r2SCAN run on orthorhombic Ca5Pb2O8 in #71 finished: magnetization M = 0.00 μB/atom
r2SCAN+rVV10 run on hexagonal NaCaSnON in #186 finished: D_calc = 4.37 g cm⁻³, cohesive energy of the solid = 4.28 eV/atom
r2SCAN run on orthorhombic Sr2Al2O5 in #55 finished: mean atomic volume = 11.9 Å^3/atom
r2SCAN run on hexagonal BaCu2Si(10-13) in #194 finished: E_vac − EF = 2.89 eV
r2SCAN run on orthorhombic BaSrScGaSnO3 in #57 finished: calculated Eg = 0.00 eV
r2SCAN+rVV10 run on monoclinic LiZn10GaGe8Se16S12 in #5 finished: D_calc = 4.42 g cm⁻³, signed distance to the hull of all other phases (positive above) = 49 meV/atom, cohesive energy of the solid = 3.40 eV/atom
r2SCAN+rVV10 run on orthorhombic Ca4TlN in #63 finished: mean atomic volume = 26.2 Å^3/atom
r2SCAN run on cubic HgIr2Se4 in #227 finished: bulk elastic modulus = 98 GPa